First-principles data

gas-phase dissociation Et2S2 → CH3CH2SSCH2 + CH3, parent molecule: diethyl disulfide by r2SCAN-D4//ωB97X-D3(BJ) (remark: not checked against measurements) -> ΔE_diss(0 K) 3.20 eV
gas-phase dissociation SnCl2(NEtMe) → SnCl2 + NEtMe by B2GP-PLYP-D3(BJ)//ωB97X-D3(BJ) (remark: not checked against measurements) -> ΔE_diss(0 K) 1.06 eV
H atom loss from gaseous Si₂H₅ to form SiH₃SiH by r2SCAN-D4//ωB97X-D3(BJ) (remark: not checked against measurements) -> ΔE_diss(0 K) 3.28 eV
unimolecular gas-phase decomposition of ZrCl(OH) to ZrCl + OH by ωB97M-V//ωB97X-D3(BJ) (remark: not checked against measurements; a ground state's spin is unsure) -> ΔE_diss(0 K) 5.67 eV